Simulation summary

[HSE06 on r²SCAN geometries] amorphous In-Ga-O with In:Ga = 1:2, O atom (bonded to 2 In and 1 Ga; 3.24 Å from the defect) at an O vacancy (charge +2; the missing O was bonded to 1 In and 3 Ga; nearest metals Ga at 1.8 Å, Ga at 2.3 Å, In at 2.8 Å, Ga at 3.2 Å and Ga at 3.5 Å) (remark: such values missed their lab check; a learned potential made the glass): C_Q(¹⁷O) = 6.51 MHz
[HSE06 on r²SCAN geometries] amorphous mixed oxide of indium, gallium and zinc in the atomic proportions 4:1:1, O atom (bonded to 1 In and 2 Ga; to 2 In and 2 Ga without the defect; 3.87 Å from the defect) at an O vacancy (charge +2; the missing O was bonded to 2 In and 1 Ga; nearest metals Ga at 2.2 Å, In at 2.3 Å, In at 2.4 Å, Zn at 3.0 Å and In at 3.0 Å) (remark: such values missed their lab check; a learned potential made the glass; includes a lasting rearrangement of the glass): C_Q(¹⁷O) = 6.26 MHz
[HSE06 on r²SCAN geometries] amorphous In-Ga-O with In:Ga = 3:1, O atom (bonded to 1 In and 2 Ga; 3.29 Å from the defect) at an O vacancy holding one H (charge +1; as H on metal; the missing O was bonded to 3 In and 1 Ga; nearest metals In at 2.0 Å, In at 2.4 Å, Ga at 2.5 Å, In at 2.6 Å and In at 2.8 Å) (remark: such values missed their lab check; a learned potential made the glass; includes a lasting rearrangement of the glass): C_Q(¹⁷O) = 5.87 MHz
[HSE06 on r²SCAN geometries] amorphous In-Ga-O with In:Ga = 2:1, O atom (neighbours Ga at 1.95 Å (which has 5 O), In at 2.11 Å (5 O), Ga at 2.17 Å (4 O), In at 2.26 Å (6 O); 2.43 Å from the defect) at an O vacancy with one H 2.8 Å away (charge -1; as H on metal; the missing O was bonded to 2 In and 2 Ga; the metals nearest to the vacant site are In at 1.8 Å, Ga at 1.9 Å, In at 2.2 Å, Ga at 2.5 Å and Ga at 3.6 Å) (remark: such values missed their lab check; a learned potential made the glass; metals trap two of the electrons, and in HSE06 such forms are almost never as stable as charge +1; includes a lasting rearrangement of the glass): C_Q(¹⁷O) = 2.65 MHz, quadrupolar asymmetry parameter η_Q = 0.74
[HSE06 on r²SCAN geometries] amorphous In-Zn oxide (In:Zn = 5:1), O atom (bonded to 4 In; 3.49 Å from the defect) at an O vacancy with one H 2.1 Å away (charge -1; as H on metal; the missing O was bonded to 3 In; the metals nearest to the vacant site are In at 1.7 Å, In at 1.8 Å, In at 2.2 Å, In at 3.6 Å and In at 3.9 Å) (remark: such values missed their lab check; a learned potential made the glass; the structure isn't a minimum in HSE06; metals trap two of the electrons, and in HSE06 such forms are almost never as stable as charge +1): C_Q(¹⁷O) = 3.29 MHz
[HSE06 on r²SCAN geometries] non-crystalline Ga2O3, O atom (bonded to 3 Ga; 2.97 Å from the defect) at an O vacancy (charge +2; the missing O was bonded to 3 Ga; nearest metals Ga at 2.4 Å, Ga at 2.7 Å, Ga at 2.8 Å, Ga at 3.0 Å and Ga at 3.0 Å) (remark: such values missed their lab check; a learned potential made the glass): C_Q(¹⁷O) = 6.14 MHz
[HSE06 on r²SCAN geometries] amorphous Ga-Zn-O with Ga:Zn = 2:1, O atom (bonded to 2 Ga and 1 Zn; 1.60 Å from the defect) at an O vacancy (charge 0; the missing O was bonded to 3 Ga; nearest metals Ga at 1.4 Å, Ga at 2.2 Å, Ga at 2.8 Å, Zn at 3.3 Å and Ga at 3.3 Å) (remark: such values missed their lab check; a learned potential made the glass): C_Q(¹⁷O) = 5.31 MHz
[r2SCAN] amorphous Ga-Zn-O with Ga:Zn = 1:2, O atom (bonded to 1 Ga and 2 Zn; 3.51 Å from the defect) at an O vacancy holding two H (charge +2; as one H on metal and a hydroxyl; the missing O was bonded to 1 Ga and 3 Zn; nearest metals Zn at 1.7 Å, Zn at 2.0 Å, Zn at 2.9 Å, Ga at 3.0 Å and Zn at 3.1 Å) (remark: such values missed their lab check; a learned potential made the glass; includes a lasting rearrangement of the glass): C_Q(¹⁷O) = 5.53 MHz, quadrupolar asymmetry parameter η_Q = 0.45
[HSE06 on r²SCAN geometries] amorphous In-Ga-Zn oxide (In:Ga:Zn = 3:1:1), O atom (bonded to 2 In and 1 Ga; 3.92 Å from the defect) at interstitial H (charge -1; as a hydroxyl; nearest metals Zn at 2.3 Å, In at 2.4 Å, In at 2.5 Å, In at 3.0 Å and In at 3.2 Å) (remark: such values missed their lab check; a learned potential made the glass; it may ionize in a larger cell; metals trap two of the electrons, and in HSE06 such forms are almost never as stable as charge +1): C_Q(¹⁷O) = 5.17 MHz
[r2SCAN] amorphous In-Ga-Zn oxide (In:Ga:Zn = 1:4:1), O atom (bonded to 2 Ga and 1 Zn; 3.67 Å from the defect) at interstitial H (charge -1; as a hydroxyl; nearest metals Ga at 2.5 Å, Zn at 2.5 Å, Ga at 2.5 Å, Ga at 2.5 Å and Ga at 2.7 Å) (remark: such values missed their lab check; a learned potential made the glass; metals trap two of the electrons, and in HSE06 such forms are almost never as stable as charge +1; includes a lasting rearrangement of the glass): C_Q(¹⁷O) = 4.71 MHz, quadrupolar asymmetry parameter η_Q = 0.41
[LAK on r²SCAN geometries] amorphous Ga-Zn-O with Ga:Zn = 1:1, O atom (bonded to 1 Ga and 2 Zn; 3.56 Å from the defect) (the lower in coupling of 2 such) at an O vacancy holding one H (charge +1; as H on metal; the missing O was bonded to 2 Ga and 1 Zn; nearest metals Ga at 1.8 Å, Zn at 2.0 Å, Ga at 2.8 Å, Ga at 3.5 Å and Ga at 3.6 Å) (remark: such values missed their lab check; a learned potential made the glass): C_Q(¹⁷O) = 3.47 MHz
[LAK on r²SCAN geometries] amorphous mixed oxide of indium, gallium and zinc in the atomic proportions 1:3:6, O atom (bonded to 1 In, 1 Ga and 2 Zn; 3.10 Å from the defect) at an O vacancy holding one H (charge +1; as H on metal; the missing O was bonded to 1 Ga and 3 Zn; nearest metals Ga at 1.7 Å, Zn at 2.0 Å, Zn at 2.1 Å, Zn at 2.6 Å and Zn at 3.4 Å) (remark: such values missed their lab check; a learned potential made the glass): C_Q(¹⁷O) = 3.30 MHz